Simulation summary

diamond-cubic germanium, N substitutional, charge state -1 by HSE06 (remark: from a small supercell, whose images affect the defect strongly; the force constants are rough) -> radial force constant k<sub>r</sub> between N and each of its 4 nearest Ge neighbours 2.2 eV/Å²